Simulation summary

| Crystal | Symmetry | Functional | Density of states within about 0.2 eV of the Fermi level [states/eV per atom] | Mean Fermi velocity [10⁵ m/s] |
|---|---|---|---|---|
| copper gallium oxide | P4/mmm | PBE | 0.476 | 4.082 |